First-principles data

* amorphous GaZnO_x (Ga/Zn = 2/1), Ga atom (bonded to 4 O at 1.86 to 1.90 Å), defect-free, melt-quenched sample 8: DFT-r2SCAN (remark: such values missed their lab check; a learned potential made the glass) C_Q(⁷¹Ga) 18.2 MHz, asymmetry parameter η of the electric field gradient tensor 0.59
* amorphous InGaO_x (In/Ga = 1/5), Ga atom (bonded to 4 O; to 5 O without the defect; 2.37 Å from the defect) at an O vacancy (charge 0; the missing O was bonded to 3 Ga; nearest metals Ga at 1.5 Å, Ga at 1.8 Å, Ga at 2.4 Å, Ga at 2.9 Å and In at 3.6 Å): LAK on r2SCAN geometries (remark: such values missed their lab check; a learned potential made the glass) C_Q(⁷¹Ga) 18.2 MHz
* amorphous InGaO_x (In/Ga = 1/2), Ga atom (bonded to 4 O; 3.04 Å from the defect) at interstitial H (charge -1; as H on metal; nearest metals Ga at 1.5 Å, Ga at 2.8 Å, Ga at 3.0 Å, Ga at 3.3 Å and In at 3.4 Å): LAK on r2SCAN geometries (remark: such values missed their lab check; a learned potential made the glass; usually not the lowest form at this charge; the sign means little, as η is near 1) C_Q(⁷¹Ga) 20.1 MHz
* amorphous Ga-Zn oxide (Ga:Zn = 1:1), Ga atom (bonded to 4 O; 3.09 Å from the defect) at an O vacancy with one H 4.0 Å away (charge -1; as H on metal; the missing O was bonded to 2 Ga and 2 Zn; the metals nearest to the vacant site are Ga at 1.3 Å, Zn at 1.8 Å, Zn at 2.1 Å, Zn at 3.2 Å and Zn at 3.4 Å): HSE06 on r2SCAN geometries (remark: such values missed their lab check; a learned potential made the glass; metals trap two of the electrons) C_Q(⁷¹Ga) -14.6 MHz
* amorphous GaZnO_x (Ga/Zn = 5/1), Ga atom (bonded to 4 O; to 5 O without the defect; 3.04 Å from the defect) at interstitial H (charge +1; as a hydroxyl; nearest metals Ga at 2.4 Å, Ga at 2.5 Å, Ga at 2.9 Å, Ga at 3.0 Å and Ga at 3.0 Å): HSE06 on r2SCAN geometries (remark: such values missed their lab check; a learned potential made the glass) C_Q(⁷¹Ga) -24.7 MHz
* amorphous In-Ga-Zn-O (In:Ga:Zn = 1:4:1), Ga atom (bonded to 4 O; 3.91 Å from the defect) at interstitial H (charge -1; as a hydroxyl; nearest metals In at 2.4 Å, Ga at 2.5 Å, Ga at 2.7 Å, In at 2.8 Å and In at 2.8 Å): HSE06 on r2SCAN geometries (remark: such values missed their lab check; a learned potential made the glass; metals trap two of the electrons, and in HSE06 such forms are almost never as stable as charge +1; includes a lasting rearrangement of the glass) C_Q(⁷¹Ga) 22.9 MHz
* amorphous Ga2O3, Ga atom (with a share of the trapped electrons; neighbours O at 1.82, 1.88 and 1.93 Å; nearest metal Ga at 2.43 Å; 1.99 Å from the defect) at an O vacancy holding one H (charge -1; as H on metal; the missing O was bonded to 3 Ga; nearest metals Ga at 1.9 Å, Ga at 1.9 Å, Ga at 2.0 Å, Ga at 2.6 Å and Ga at 3.2 Å): HSE06 on r2SCAN geometries (remark: such values missed their lab check; a learned potential made the glass; metals trap two of the electrons) C_Q(⁷¹Ga) -27.8 MHz, asymmetry parameter η of the electric field gradient tensor 0.22
* amorphous InGaO_x (In/Ga = 2/1), Ga atom (bonded to 4 O; 3.69 Å from the defect) at interstitial H (charge -1; as H on metal; nearest metals In at 1.9 Å, In at 2.0 Å, In at 2.3 Å, Ga at 3.2 Å and In at 3.3 Å): LAK on r2SCAN geometries (remark: such values missed their lab check; a learned potential made the glass; usually not the lowest form at this charge; the sign means little, as η is near 1) C_Q(⁷¹Ga) -15.6 MHz
* amorphous In-Ga-Zn-O (In:Ga:Zn = 2:3:1), Ga atom (with a share of the trapped electrons; neighbours O at 1.88, 1.88 and 2.07 Å; nearest metal In at 2.72 Å; 1.45 Å from the defect) at an O vacancy (charge 0; the missing O was bonded to 2 In and 1 Ga; nearest metals Ga at 1.5 Å, In at 2.4 Å, In at 2.5 Å, Zn at 2.9 Å and Ga at 2.9 Å): LAK on r2SCAN geometries (remark: such values missed their lab check; a learned potential made the glass) C_Q(⁷¹Ga) 23.7 MHz, asymmetry parameter η of the electric field gradient tensor 0.15
* amorphous In-Ga-Zn oxide (In:Ga:Zn = 1:3:6), Ga atom (bonded to 4 O; 3.78 Å from the defect) at an O vacancy with one H 2.9 Å away (charge -1; as H on metal; the missing O was bonded to 1 Ga and 2 Zn; the metals nearest to the vacant site are Ga at 1.5 Å, Zn at 1.7 Å, Zn at 1.8 Å, Zn at 2.7 Å and Ga at 3.3 Å): DFT-r2SCAN (remark: such values missed their lab check; a learned potential made the glass; metals trap two of the electrons, and in HSE06 such forms are almost never as stable as charge +1) C_Q(⁷¹Ga) -7.8 MHz, asymmetry parameter η of the electric field gradient tensor 0.89
* amorphous In-Ga oxide (In:Ga = 1:1), Ga atom (bonded to 4 O; 3.71 Å from the defect) at an O vacancy (charge 0; the missing O was bonded to 2 In and 1 Ga; nearest metals Ga at 1.6 Å, In at 2.0 Å, In at 2.3 Å, In at 3.6 Å and In at 3.7 Å): DFT-r2SCAN (remark: such values missed their lab check; a learned potential made the glass; the sign means little, as η is near 1) C_Q(⁷¹Ga) -18.5 MHz, asymmetry parameter η of the electric field gradient tensor 0.98